DFT results

GGA-PBEsol run on trigonal Zr6CN5 (P-31m, trigonal), same cell size and shape as Nb6CN5 finished: calculated band gap = 0.0 eV
LDA run on tetragonal BaZnGa2Al (I-4m2, tetragonal), uniaxial strain ∥ [001]: -2% finished: calculated band gap = 0.0 eV
DSH run on rhombohedral AuAlS2 (R-3m, rhombohedral) finished: calculated band gap = 2.9 eV
HSE run on Zn2As2O7 (C2/m), at 15 GPa finished: calculated band gap = 4.7 eV
HSEsol run on trigonal InGa4AlSb6 (P3m1, trigonal) finished: calculated band gap = 0.4 eV
HSE run on YScGe2 (Amm2) finished: calculated band gap = 0.0 eV
TPSS run on ScAl3Ir4 (Im-3m) finished: calculated band gap = 0.0 eV
AM05 run on orthorhombic ZrMn2Co2Cu (Imm2, orthorhombic) (remark: not the ground state) finished: calculated band gap = 0.0 eV
HSE run on monoclinic Tl2TiBr6 (C2/m, monoclinic) finished: calculated band gap = 2.5 eV
HSEsol run on monoclinic Au2SbSe (Cm, monoclinic) finished: calculated band gap = 0.0 eV
r²SCAN run on NbMoSi (Ima2) finished: calculated band gap = 0.0 eV
DD-r2SCANH run on InAl2Se3 (C2/m) finished: calculated band gap = 2.6 eV